{"compound": "amorphous InGaZnO4 (cooled at 3 K/ps)", "system": "Zn atom (bonded to 4 O; 3.23 Å from the defect) at an O vacancy holding one H (charge -1; as H on metal; the missing O was bonded to 1 Ga and 3 Zn; nearest metals Zn at 2.0 Å, Ga at 2.0 Å, In at 2.1 Å, Zn at 2.8 Å and Ga at 2.9 Å)", "method": "r2SCAN meta-GGA", "remark": "not checked against measurements; a learned potential made the glass; metals trap two of the electrons, and in HSE06 such forms are almost never as stable as charge +1; without the cell's charged background, about 0.2 eV higher per unit of positive charge; with the core hole its sign may differ", "initial-state Zn 1s binding-energy shift (relative to its element's mean in the defect-free film) [eV]": -0.29, "initial-state Zn 1s binding-energy shift (relative to the same atom without the defect) [eV]": -0.06}